DFT results

- methylated amorphous SiO2 (a model of SiOCH), with 2.8 Si-CH3 and 1.4 OH per nm², reaction Mo(MeCp)(CO)2(NO) → Mo(MeCp)(CO)(NO)* + CO (Mo(MeCp)(CO)2(NO) = dicarbonyl(methylcyclopentadienyl)(nitrosyl)molybdenum), 1.45 nm² cell, gas at 10 Pa: transition-state theory on HSE06-D3(BJ)//r2SCAN+rVV10 (remark: r2SCAN+rVV10 missed its lab check on sticking probabilities; from a constrained structure, not a true saddle; one patch of a glass that a learned potential made; the slab may have a lower form; with estimated vibrations) log10 of the site-normalized net reaction rate in s⁻¹ at 150 °C, with competing channels neglected -13.1, log10 of the site-normalized net reaction rate in s⁻¹ at 250 °C, with competing channels neglected -11.0, log10 of the site-normalized net reaction rate in s⁻¹ at 350 °C, with competing channels neglected -9.6, log10 of the site-normalized net reaction rate in s⁻¹ at 450 °C, with competing channels neglected -8.5
- gaseous AlMe2Cl⁺, doublet, cation of: chlorodimethylaluminium (DMAC): ωB97X-D3(BJ) shortest Al–C bond length (central atom to ligand) 1.928 Å, largest Al–C separation between centre and ligand 2.218 Å, r(Al-Cl) 2.031 Å, angle C-Al-C 105 °, narrowest C–Al–Cl angle 108 °, largest ∠C–Al–Cl 146 °
- wet-etch step in which aqueous F⁻ with NH4⁺ cleaves the Si-Si bond of SiH(SiH3)2-SiH3 (cluster model of Si), 3 extra explicit H2O, [preassociated etchant] = 1 M, associative alternative to the lowest-energy path found: PBE0-D3(BJ)/SMD//B3LYP-D4 (remark: this method missed its lab check; rough, as a constrained structure stands in for a saddle) effective activation Gibbs energy at 25 °C (maximum rise above the lowest preceding minimum, reactants included) 129.7 kJ/mol
- indium gallium zinc oxide in P2/m, vacancy–vacancy defect pair (VIn–VO), Ga and Zn ordered in rows, charge 0, spin 1/2, on the In site with 6 O at a mean 2.19 Å and the O site with 3 In and 1 Zn at a mean 2.12 Å, about Cs symmetry, nucleus: Ga with 5 O at 1.87 to 2.17 Å, 4.81 Å from the atom with the most spin, mean of 2 alike: DD-PBE0 on HSE06 geometries (remark: the isotropic part lacks core polarization) ⁶⁹Ga isotropic hyperfine coupling -2.99 MHz, axial hyperfine coupling constant b of ⁶⁹Ga (with A∥ = a + 2b) 0.21 MHz
- tantalum mononitride in P-6m2, WC-type, uniaxial tension along [10-11], other stress components relaxed: DFT-r2SCAN lowest phonon frequency at 10% tensile strain (small-supercell wavevectors, translational modes excluded, negative if imaginary) 3.05 THz
- gaseous RhCl2Br, name: bromodichlororhodium: ωB97M-V without VV10//ωB97X-D3(BJ) (remark: not checked against measurements; a ground state's spin is unsure) static isotropic electronic polarizability α_iso 13.6 Å^3
- the aqueous cleavage of the Si-O bond of Si(CH3)2(OH)-OH (a cluster model of a low-k organosilicate) by F⁻, 3 further explicit waters, etchant at 1 mol/L, associative path: ωB97M-V/SMD//B3LYP-D4 (remark: this method missed its lab check) G(reactant complex) − G(separated reactants) at 25 °C 24.0 kJ/mol, Gibbs energy of activation Δ‡G for TS1 measured from the isolated reactants (formation of the Si-F bond, 25 °C) 77.0 kJ/mol, Gibbs free energy change for forming the intermediate adduct from the separated reactants at 25 °C 62.2 kJ/mol, G_rel(TS2) at 25 °C (Si–O bond rupture, isolated reactants = 0) 96.1 kJ/mol, relative free energy of the product complex (PC) at 25 °C, with the sum of the isolated reactants set to zero 33.6 kJ/mol
- isolated slab with 5 metal-atom layers built from bulk P21/c ZrO2 in the (111) orientation, 49 Å² surface cell, 4 H2O added to each of the top and bottom faces: r2SCAN+rVV10 (remark: not checked against measurements) mean d(M–OH) for surface OH bonded to 2 cations 2.17 Å, average net charge from Bader analysis of surface OH attached to 2 metal centers -0.70 e, ⟨d_M–H2O⟩ for 1-coordinate surface H2O 2.40 Å, mean QTAIM charge of surface H2O with 1 nearest-neighbour cation 0.01 e
- amorphous HfO2 with 6.7 OH per nm², (dimethylamino)trimethylsilane adsorbed, 1.19 nm² cell, gas at 10 Pa: transition-state theory on rev-vdW-DF2//r2SCAN+rVV10 (remark: not checked against measurements; one patch of a glass that a learned potential made) log10 of the equilibrium fractional coverage by the intact molecule at 250 °C, ignoring reactions -7.8
- O-vacancy defect near the interface of an amorphous HfO2 film on amorphous SiO2, at a depth of 0.3 Å in amorphous HfO2 from interface 1, with 1 Hf and 1 Si nearest neighbors: DFT-HSE06 (remark: one site in one model; a metastable level; this method missed its lab check) thermodynamic charge-state transition energy (+1/0) measured from the valence band top of amorphous HfO2 2.33 eV, thermodynamic transition level (+1/0), energy below the conduction band minimum of amorphous HfO2 3.22 eV, thermodynamic charge-state transition energy (+1/0) measured from the valence band top of amorphous SiO2 3.16 eV, thermodynamic transition level (+1/0), energy below the conduction band minimum of amorphous SiO2 4.31 eV
- shorted metal-insulator-metal capacitor with RuAl(110) electrodes and a wurtzite GaN(0001) dielectric, t_FE = 8 cation layers, RuAl (CsCl type) strained to match the FE, single domain, abrupt metal/FE interfaces: PBEsol on r2SCAN+rVV10 geometries (remark: the same calculation in HSE06 missed its lab check; the electrode is strained by up to 7.6%; in GaN, electron barriers came out too high and hole barriers too low) electron Schottky barrier height with polarization pointing away from the interface 0.65 eV, electron SBH at the interface on the head side of the polarization vector 1.01 eV, hole SBH at the interface on the tail side of the polarization vector 1.27 eV, hole SBH at the interface on the head side of the polarization vector 0.90 eV
- rupture of the B–O bond of B(OH)F-OSi(OH)3 (a molecular model of borosilicate glass) by the HF2⁻ anion in water, plus 3 explicit H2O, etchant conc. 1 M, proceeding associatively: ωB97M-V/SMD//B3LYP-D4 (remark: this method missed its lab check) effective activation Gibbs energy at 25 °C (maximum rise above the lowest preceding minimum, reactants included) 54.2 kJ/mol, log10 of the per-bond transition state theory rate in s⁻¹ at 25 °C in 1 M etchant 3.3, Eyring log(k_2/M⁻¹ s⁻¹) per bond at 25 °C and infinite dilution 7.7
- F/Cu(111) with 1.5 F atoms nm⁻² adsorbed on the originally clean surface, 0.66 nm² surface cell: rev-vdW-DF2//r2SCAN+rVV10 (remark: r2SCAN+rVV10 missed its lab check on level shifts) vacuum level relative to the Fermi level 5.28 eV, work-function difference, modified minus unmodified surface 0.22 eV
- polar orthorhombic Hf0.5Zr0.5O2 (Pca2₁) with N on 9.38% of anion sites, charge-compensated by vacancies on 4.69% of O sites, fully relaxed, single Hf16Zr16O55N6 SQS: DFT-HSE06 (remark: not checked against measurements; the polar phase is strongly distorted; a more distorted form of the stress-free polar phase is lower) theoretical band gap E_g (counting any defect levels) 4.49 eV
- aqueous conversion of [FeCl2(OH)(H2O)2] (distorted trigonal bipyramidal, sextet) to [FeCl2(OH)(H2O)] (tetrahedral, sextet), reaction balanced with liquid water: ωB97M-V/SMD//B3LYP-D4 with no outer waters (remark: not checked against measurements) standard Gibbs free energy change at 25 °C 1.9 kJ/mol
- fragmentation of adsorbed COOH into CO and OH adspecies on Si-terminated t-MoSi2(112): rev-vdW-DF2 (remark: this method missed its lab check) activation barrier relative to the adsorbed reactant 0.69 eV
- Ir at an Mo site in a-MoN, unweighted average over sites: DFT-r2SCAN (remark: not checked against measurements; a learned potential made the glass; only 2 sites gave a value; sites were chosen for an easy hop of the host's atom) solute–vacancy binding energy for an adjacent Mo vacancy (positive = attraction) 0.29 eV
- clean C54-TiSi2(001), surface Ti atom (bonded to 8 Si, and to C of the adsorbate; level with the adsorbate-free surface's top heavy atom) beside reacted SiMe3Cl (split into C3H9Si (on Si and Ti) and Cl (on Ti)), adsorbate coverage of 0.64 per nm²: PBEsol ΔSCF on r2SCAN+rVV10 geometries (remark: its lab check passed, but had no case like this; the thin slab distorts; the surface is metastable, as it has a lower form; other products may be lower) titanium 2p3/2 core-electron binding energy shift (ΔCEBE) from the same level in the substrate 0.54 eV
- amorphous Ga-Zn mixed oxide with a molar Ga-to-Zn ratio of 1:1, Ga atom (with a share of the trapped electrons; neighbours O at 1.83, 1.90 and 1.95 Å; nearest metal Ga at 2.38 Å; 2.29 Å from the defect) at an O vacancy holding one H (charge -1; as H on metal; the missing O was bonded to 3 Ga; nearest metals Ga at 1.8 Å, Ga at 1.9 Å, Ga at 2.3 Å, Zn at 3.1 Å and Zn at 3.2 Å): LAK ΔSCF on r2SCAN geometries (remark: not checked against measurements; a learned potential made the glass; metals trap two of the electrons, and in HSE06 such forms are almost never as stable as charge +1; without the cell's charged background, about 0.2 eV higher per unit of positive charge) ΔE_B(Ga 2p) with respect to the pristine-film Ga average -0.47 eV
- boron monoarsenide in F-43m, 1/2[1-10](111) slip, on the shuffle plane, hole density n_h = 10×10²⁰ /cm³ (free carriers): PBEsol on r2SCAN geometries (remark: not checked against measurements) unstable stacking fault energy γ_usf with in-plane relaxation also allowed 2695 mJ/m²
- gas-phase reaction Ti(N(CH3)2)2Cl2 → Ti(CH3NCH2)Cl2 + HN(CH3)2: ωB97M-V//PBE0-D3(BJ) (remark: this method missed its lab check on main-group barriers; the saddle lies below the separated products) ΔH‡ at 298 K for one step 161.3 kJ/mol
- gas-phase reaction Si2Cl6 + HF → SiFCl3 + SiHCl3: PBE0-D3(BJ) (remark: not checked against measurements; the barrier from the reactants' complex may be much higher) Δ‡H (one step, 298 K, from separated reactants) 167.2 kJ/mol, S(TS) − ΣS(separated reactants) at 298 K and 1 bar, one step -136 J/(mol K)
- orthorhombic perovskite lead zirconium oxide in Pbam, P incorporated on the Zr sublattice (PZr): DFT-HSE06 (remark: the host's gap is unsure; this method missed its lab check) (1+/1-) thermodynamic transition level above the valence band edge 3.31 eV, (1+/1-) thermodynamic transition level below the conduction band edge 0.58 eV
- elemental silicon, Au–C defect pair (Au_Si–C_i), spin-3/2 center with charge 0, near-Cs symmetry: r2SCAN on HSE06 geometries (remark: a state with opposed spins is lower; the ground state is unsure) total spin population on the Au atoms 0.28 electrons, total spin population on the C atoms 0.58 electrons, total spin population on the Si atoms 2.14 electrons